Calculated properties

Q: What does LDA give for ordered CuBr0.5Cl0.5 (No. 8) (remark: doubtful: it includes the strain energy of another functional's geometry)?
A: The energy relative to the composition-weighted average of CuCl and CuBr in their P63mc forms is 3.235 meV per atom.